OsAl (Pm-3m, #221), vacancy-assisted tantalum migration, Al-substitutional, in a pair with V_Al, rich limits at Δμi = 0 or zero vacancy formation energy, whichever is reached first, without other compounds / DFT-r2SCAN (remark: this method missed its lab check; diffusion in real samples may be far faster) / activation energy of diffusion with equilibrium vacancies, Os-rich 7.44 eV / activation energy of diffusion with equilibrium vacancies, Al-rich 8.33 eV
Ni2Al3 (P-3m1, #164), nickel diffusion via vacancies, self-diffusion, X-rich limits taken at the pure elements or where vacancies form spontaneously, without other compounds of the system / RPBE on r2SCAN geometries (remark: the same calculation in r2SCAN missed its lab check; the whole cell distorts, so it may depend on the cell's size; diffusion in real samples may be far faster) / activation energy of diffusion with equilibrium vacancies, Ni-rich 4.19 eV / activation energy of diffusion with equilibrium vacancies, Al-rich 2.70 eV
niobium subnitride (P-31m, #162), vacancy-assisted cadmium migration, Nb-substitutional, in a pair with V_Nb, rich limits at Δμi = 0 or zero vacancy formation energy, whichever is reached first, without other compounds / PBEsol on r2SCAN geometries (remark: the same calculation in r2SCAN missed its lab check; diffusion in real samples may be far faster) / activation energy of diffusion with equilibrium vacancies, Nb-rich 6.26 eV / activation energy of diffusion with equilibrium vacancies, N-rich 4.65 eV
Au (Fm-3m), Cd migration by the vacancy mechanism, on Au's site, paired with a vacancy of Au / optB86b-vdW on r2SCAN geometries (remark: the same calculation in r2SCAN missed its lab check on differences between solutes) / activation energy for diffusion including vacancy formation, thermal equilibrium vacancies 1.13 eV / Q at fixed vacancy concentration 0.52 eV
Re (P63/mmc), Li migration by the vacancy mechanism, on Re's site, paired with a vacancy of Re / optB86b-vdW on r2SCAN geometries (remark: the same calculation in r2SCAN missed its lab check on differences between solutes) / activation energy for diffusion including vacancy formation, thermal equilibrium vacancies 4.85 eV / Q at fixed vacancy concentration 1.52 eV
titanium disilicide (Cmcm, #63), vacancy-assisted cobalt migration, Ti-site substitution plus Ti vacancy, a < c < b cell convention, element-rich limits at the elemental phases or spontaneous vacancy onset, ignoring other compounds / optB86b-vdW on r2SCAN geometries (remark: the same calculation in r2SCAN missed its lab check; an upper bound; a lower path may be missing; diffusion in real samples may be far faster) / activation energy of diffusion with equilibrium vacancies, Ti-rich 6.49 eV / activation energy of diffusion with equilibrium vacancies, Si-rich 4.80 eV
titanium carbosilicide (P63/mmc, #194), vacancy-assisted manganese migration, substituting for Si, as a complex with a vacant Si site / DFT-r2SCAN (remark: this method missed its lab check; diffusion in real samples may be far faster) / Q with thermal equilibrium vacancies (relative to bulk Si) 2.83 eV
nickel disilicide (Fm-3m, #225), vacancy-assisted silver migration, Si-substitutional, in a pair with V_Si, rich limits at Δμi = 0 or zero vacancy formation energy, whichever is reached first, without other compounds / PBEsol on r2SCAN geometries (remark: the same calculation in r2SCAN missed its lab check; an upper bound; diffusion in real samples may be far faster) / activation energy of diffusion with equilibrium vacancies, Ni-rich 1.49 eV / activation energy of diffusion with equilibrium vacancies, Si-rich 2.17 eV
rhodium monosilicide (Pnma, #62), vacancy-assisted tungsten migration, substitutional on the Rh site, paired with a Rh vacancy, b < a < c setting, chemical potentials limited by the elemental phases or spontaneous vacancy formation, competing compounds neglected / PBEsol on r2SCAN geometries (remark: the same calculation in r2SCAN missed its lab check; an upper bound; diffusion in real samples may be far faster) / activation energy of diffusion with equilibrium vacancies, Rh-rich 5.40 eV / activation energy of diffusion with equilibrium vacancies, Si-rich 3.63 eV
aluminium (Fm-3m, #225), aluminum diffusion via vacancies, host-atom diffusion / optB86b-vdW on r2SCAN geometries / activation energy for diffusion including vacancy formation, thermal equilibrium vacancies 1.09 eV
titanium trialuminide (I4/mmm, #139), vacancy-assisted rhodium migration, solute Rh substituted for Al plus an Al vacancy as the starting pair, whose minimum-energy configuration has Rh on the Ti site, rich conditions bounded by the pure elements or by vacancies forming spontaneously, ignoring competing phases / optB86b-vdW on r2SCAN geometries (remark: the same calculation in r2SCAN missed its lab check; diffusion in real samples may be far faster) / activation energy of diffusion with equilibrium vacancies, Ti-rich 2.67 eV / activation energy of diffusion with equilibrium vacancies, Al-rich 3.21 eV
hafnium(III) nitride (Fm-3m, #225), vacancy-assisted niobium migration, Hf-substitutional, in a pair with V_Hf, rich limits at Δμi = 0 or zero vacancy formation energy, whichever is reached first, without other compounds / DFT-r2SCAN (remark: this method missed its lab check; diffusion in real samples may be far faster) / activation energy of diffusion with equilibrium vacancies, Hf-rich 5.42 eV / activation energy of diffusion with equilibrium vacancies, N-rich 4.53 eV
iridium monosilicide (Pnma, #62), vacancy-assisted ruthenium migration, substitutional on the Ir site, paired with an Ir vacancy, b < a < c setting, chemical potentials limited by the elemental phases or spontaneous vacancy formation, competing compounds neglected / DFT-r2SCAN (remark: this method missed its lab check; an upper bound; diffusion in real samples may be far faster) / activation energy of diffusion with equilibrium vacancies, Ir-rich 4.71 eV / activation energy of diffusion with equilibrium vacancies, Si-rich 3.24 eV
dinickel silicide (Pnma, #62), vacancy-assisted gallium migration, substitutional on the Ni site, paired with a Ni vacancy, b < a < c setting, chemical potentials limited by the elemental phases or spontaneous vacancy formation, competing compounds neglected / DFT-r2SCAN (remark: this method missed its lab check; diffusion in real samples may be far faster) / activation energy of diffusion with equilibrium vacancies, Ni-rich 2.16 eV / activation energy of diffusion with equilibrium vacancies, Si-rich 1.37 eV
TiSi (Pnma), Cd migration by the vacancy mechanism, on Si's site, paired with a vacancy of Si, axes b < c < a, rich limits set by the pure elements or spontaneous vacancies, ignoring other compounds / optB86b-vdW on r2SCAN geometries (remark: the same calculation in r2SCAN missed its lab check; an upper bound; diffusion in real samples may be far faster) / activation energy of diffusion with equilibrium vacancies, Ti-rich 4.10 eV / activation energy of diffusion with equilibrium vacancies, Si-rich 5.64 eV
zirconium(III) nitride (Fm-3m, #225), vacancy-assisted gallium migration, N-substitutional, in a pair with V_N, rich limits at Δμi = 0 or zero vacancy formation energy, whichever is reached first, without other compounds / PBEsol on r2SCAN geometries (remark: the same calculation in r2SCAN missed its lab check; diffusion in real samples may be far faster) / activation energy of diffusion with equilibrium vacancies, Zr-rich 3.03 eV / activation energy of diffusion with equilibrium vacancies, N-rich 6.00 eV